When Zr3GeO8 (P-43m) is calculated with r2SCAN meta-GGA, the G_Hill is 99.73 GPa, the polycrystalline Young's modulus (Hill) is 262.4 GPa, the Poisson's ratio from the Hill-averaged bulk and shear moduli is 0.315, the isotropic aggregate VP is 7.814 km/s, the shear sound speed (polycrystalline) is 4.058 km/s and the θD from the mean sound velocity is 611.0 K.
When a Co-on-Cu substitution (Co(Cu)) in intermetallic CaMg2Cu2 (I4/mmm) (1-in-10 replacement) is calculated with r2SCAN+rVV10, the near-Fermi-level density of states (DOS, window half-width ≈ 0.4 eV) is 0.478 states/eV per atom.